First-principles data

formula	symmetry	system	functional	remark	result
Pb2Bi2S3Po2	P-3m1	neutral H interstitial, 36-atom cell	r²SCAN+rVV10	doubtful: the cell's symmetry or starting geometry may have kept it from a lower structure	cell spin magnetic moment 1 Bohr magnetons; largest local spin magnetic moment μ_spin 0.601 Bohr magnetons
Ti₂CrTe₄	No. 12	(110)-oriented surface, 3.6 Å slab	r2SCAN	-	magnetic moment per atom 0.9 μ_B/atom